First-principles data

compound & space group & case & theory & remark & result \\
\hline
tetragonal MgLa$_{3}$Y$_{2}$ & P4/mmm & uniaxial strain ∥ [110]: +1.5% & optB88-vdW & - & N(E) within ~0.2 eV of E$_{F}$ 1.456 states/eV per atom; strain-induced change in total energy 0.668 meV atom⁻¹; uniaxial stress (tension positive) 0.413 GPa \\
monoclinic Ta$_{2}$Nb$_{2}$W$_{4}$B$_{3}$C & Cm & - & DFT (PBEsol) & - & N(E) within ~0.4 eV of E$_{F}$ 0.405 states/eV per atom; Hill-averaged shear modulus G$_{H}$ 122.7 GPa; isotropic Young's modulus in the Voigt–Reuss–Hill (VRH) scheme 318.4 GPa; largest normal-mode wavenumber at the simulation cell's Brillouin-zone center 746.4 cm-1; mixing energy relative to TaNbW$_{2}$C$_{2}$ and TaNbW$_{2}$B$_{2}$ in the Pm structure -0.359 meV atom⁻¹; Hill-averaged Poisson ratio 0.298 \\
tetragonal Zr$_{4}$Al & I4/m & - & HISS & - & atomic volume 21.9 Å³/atom \\
cubic LiNbCu$_{4}$ & F-43m & - & DFT (PBEsol) & - & Hill-averaged Poisson ratio 0.307; isotropic aggregate V$_{P}$ 5.426 km s⁻¹; transverse wave speed c$_{T}$ in a polycrystalline solid 2.862 km s⁻¹; Debye temperature from elastic wave velocities 406.1 K \\
Mg5SeTe4 & I-4m2 & -3% biaxial strain in the (001) plane, other dimensions held & r2SCAN meta-GGA & - & strain-induced change in total energy 16.45 meV atom⁻¹; ⟨σ$_{∥}$⟩ (tension positive) -2.905 GPa \\
tetragonal ZrTiRu & I4mm & - & WC & - & N(E) within ~0.2 eV of E$_{F}$ 0.964 states/eV per atom; average electron speed at the Fermi level 2.939 10⁵ m/s \\
trigonal ScAgS$_{2}$ & P-3m1 & same cell size and shape as ScAgSe$_{2}$ & HSE06 hybrid DFT & - & calculated electronic band gap 2.43 eV \\
rhombohedral Ti$_{2}$PtNiGe$_{2}$ & R3m & uniaxial strain ∥ [0001]: -1% & DFT (PBEsol) & - & atomic volume 15.9 Å³/atom \\
In6NP4As & P3m1 & - & r²SCAN50 & - & calculated smallest direct gap 1.962 eV \\
tetragonal Sr$_{2}$Ir$_{2}$AlSi & P4mm & - & HSE12 & without LO-TO splitting & top zone-centre optical mode 368 cm-1 \\
tetragonal MgIn$_{2}$GeN$_{4}$ & I-4 & - & HSE06 hybrid DFT & - & calculated electronic band gap 1.99 eV \\
tetragonal Rb$_{2}$ZrClBr$_{5}$ & I4mm & - & r²SCAN+rVV10+SOC & doubtful & conduction-band effective mass 1.43 m_e \\
LaScS2 & P4/mmm & on the lattice of LaYS2 & HISS & - & calculated electronic band gap 0.00 eV \\
rhombohedral Ba$_{2}$NI & R-3m & - & SG4 & - & calculated electronic band gap 0.96 eV \\
cubic Co$_{3}$Si & Fm-3m & - & HISS & - & atomic volume 11.4 Å³/atom \\
alpha-TiAu & - & +2.25% [110]/[001] shear strain & r2SCAN meta-GGA & without LO-TO splitting & top zone-centre optical mode 290 cm-1 \\
Au2CrO2 & P-3m1 & -1% biaxial strain in the (0001) plane & r2SCAN meta-GGA & - & strain perpendicular to the (0001) plane 0.699 % \\
tetragonal Zr$_{5}$Ru$_{3}$ & P4/mmm & uniaxial strain ∥ [110]: -0.75% & r2SCAN meta-GGA & without LO-TO splitting & top zone-centre optical mode 250 cm-1 \\
orthorhombic Ca$_{2}$ZnSSe$_{2}$ & Cmc2$_{1}$ & - & r2SCAN meta-GGA & - & total (electronic + ionic) dielectric constant 8.7 \\
rhombohedral Pb$_{2}$Bi$_{2}$STe$_{4}$ & R3m & - & rVV10 & - & elastic stiffness constant C$_{13}$ 23.65 GPa; elastic stiffness constant C$_{33}$ 42.21 GPa; elastic stiffness constant C$_{44}$ 4.23 GPa; Hill-averaged Poisson ratio 0.380 \\
cubic CsK$_{3}$AuCl$_{3}$ & Pm-3m & - & DFT-LDA & - & mixing energy relative to K$_{4}$AuCl$_{3}$ and Cs$_{4}$AuCl$_{3}$ in the Pm-3m structure 35.56 meV atom⁻¹; Hill-averaged Poisson ratio 0.312; isotropic aggregate V$_{P}$ 2.999 km s⁻¹; transverse wave speed c$_{T}$ in a polycrystalline solid 1.568 km s⁻¹; Debye temperature from elastic wave velocities 163.6 K \\
orthorhombic Cu$_{3}$Zn$_{2}$Al & Cmmm & - & r2SCAN meta-GGA & - & a-axis length 4.113 Å; b lattice parameter 12.34 Å; lattice parameter c 2.973 Å; ρ$_{calc}$ 7.669 g/cm3; nearest-neighbor distance averaged over all atoms 2.536 Å \\
monoclinic In$_{2}$AlGaN$_{3}$Sb & Pm & - & PET-OMat-S (machine-learned potential) & - & B$_{0}$ 90 GPa \\
orthorhombic TiAuZnGa & Pmmm & - & PET-OMat-S (machine-learned potential) & - & B$_{0}$ 114 GPa \\
hexagonal BaCuSn & P-6m2 & - & RPA@r²SCAN & doubtful: it includes the strain energy of another functional's geometry & formation energy -0.44 eV/atom \\
hexagonal YIr & P6$_{3}$/mmc & - & optB88-vdW & - & N(E) within ~0.2 eV of E$_{F}$ 0.930 states/eV per atom; average electron speed at the Fermi level 3.305 10⁵ m/s \\
wurtz-kesterite Ag$_{2}$ZnSiS$_{4}$ & - & (010) biaxial strain, ε = +3% & DFT (PBEsol) & - & atomic volume 20.7 Å³/atom \\
HfRuC & P-62m & - & r2SCAN meta-GGA & - & ρ$_{calc}$ 13.03 g/cm3; nearest-neighbor distance averaged over all atoms 2.362 Å; a-axis length 6.281 Å; lattice parameter c 3.263 Å; average distance from the Hf site to its 11 nearest neighbors 2.653 Å \\
monoclinic RbKCaSnO$_{4}$ & P2/m & - & DFT (PBEsol) & - & transverse wave speed c$_{T}$ in a polycrystalline solid 3.233 km s⁻¹; Debye temperature from elastic wave velocities 431.8 K \\
rhombohedral Cu$_{2}$SnSb & R-3m & - & DFT (PBEsol) & - & B$_{0}$ 83 GPa \\
hexagonal BaPbSe$_{2}$ & P6$_{3}$/mmc & same cell size and shape as BaCaSe$_{2}$ & HSE06 hybrid DFT & - & calculated electronic band gap 1.89 eV \\
orthorhombic SrMgZn$_{2}$H$_{8}$ & Cmmm & - & DFT (PBEsol) & doubtful: the gap is so narrow that the bands may be inverted & hole eff. mass (directional harmonic avg.) 0.443 m_e \\